Crystal; System; Theory; Mean Si-F bond length [Å]; Mean Si-O bond length [Å]; Mean Si-C bond length [Å]; Mean Si-N bond length [Å]; Closest intermolecular F···C contact [Å]; Closest intermolecular F···H contact [Å]
solid C3H6F5NOSi (SMILES C[N+]1(C)O[Si-]1(F)(F)C(F)(F)F); molecular crystal, space group Pnma, 4 formula units per primitive cell; rev-vdW-DF2; 1.614; 1.675; 1.941; 1.904; 2.93; 2.57